Computed values

Na3MgP (P4/nmm) was studied in r2SCAN, where its ρ equals 1.48 g/cm^3, its energy above the convex hull of competing phases equals 17 meV/atom, its cohesive energy (E_coh) equals 2.11 eV per atom and its density of states at the Fermi level equals 0.19 per eV per atom.